Calculated properties

- orthorhombic Ba₃Pt₂Ag₃ [Cmcm]: r2SCAN electrons per atom (filled shells, Ba 5p) 6.0, band centre from the Fermi level (filled shells, Ba 5p) -13.82 eV, electrons per atom (filled shells, Pt 5d) 9.5, band centre from the Fermi level (filled shells, Pt 5d) -2.26 eV, electrons per atom (filled shells, Ag 4d) 9.9, band centre from the Fermi level (filled shells, Ag 4d) -4.82 eV
- tetragonal BaRh₂SnP [I4mm]: r2SCAN electrons per atom (filled shells, Sn 5p) 3.0, band centre from the Fermi level (filled shells, Sn 5p) -2.85 eV, electrons per atom (filled shells, P 3p) 3.7, band centre from the Fermi level (filled shells, P 3p) -4.54 eV
- Tl2Ba2USe6 [C2/m]: r2SCAN+rVV10 electrons per atom (filled shells, Tl 6s) 1.9, band centre from the valence band top (filled shells, Tl 6s) -4.05 eV, electrons per atom (filled shells, Tl 6p) 1.0, electrons per atom (filled shells, Ba 5p) 6.0, band centre from the valence band top (filled shells, Ba 5p) -12.39 eV, electrons per atom (filled shells, U 6d) 2.9
- monoclinic HfCuZn₁₁ [C2/m]: r2SCAN electrons per atom (filled shells, Hf 5d) 3.9, band centre from the Fermi level (filled shells, Hf 5d) -2.14 eV, electrons per atom (filled shells, Cu 3d) 9.8, band centre from the Fermi level (filled shells, Cu 3d) -3.71 eV, electrons per atom (filled shells, Zn 3d) 10, band centre from the Fermi level (filled shells, Zn 3d) -7.92 eV
- tetragonal MgCuIn₄ [I4/mcm]: r2SCAN electrons per atom (filled shells, Cu 3d) 9.7, band centre from the Fermi level (filled shells, Cu 3d) -3.45 eV, electrons per atom (filled shells, In 5s) 1.3, band centre from the Fermi level (filled shells, In 5s) -5.12 eV, electrons per atom (filled shells, In 5p) 2.2, band centre from the Fermi level (filled shells, In 5p) -3.30 eV
- monoclinic RbNaAgBi [P2₁/m]: r2SCAN+rVV10 electrons per atom (filled shells, Bi 6p) 4.4, band centre from the valence band top (filled shells, Bi 6p) -1.13 eV
- tetragonal manganese(II) borohydride [I4₁/acd]: r2SCAN electrons per atom (filled shells, Mn 3d) 5.3, band centre from the valence band top (filled shells, Mn 3d) -1.57 eV, electrons per atom (filled shells, B 2p) 2.8, band centre from the valence band top (filled shells, B 2p) -2.58 eV, electrons per atom (filled shells, H 1s) 1.0, band centre from the valence band top (filled shells, H 1s) -3.82 eV
- triclinic C₁₄H₁₃N₃O₄S₂ [P-1]: r2SCAN+rVV10 electrons per atom (filled shells, C 2p) 2.7, band centre from the valence band top (filled shells, C 2p) -5.48 eV, electrons per atom (filled shells, H 1s) 0.6, band centre from the valence band top (filled shells, H 1s) -6.15 eV, electrons per atom (filled shells, O 2p) 4.7, band centre from the valence band top (filled shells, O 2p) -4.61 eV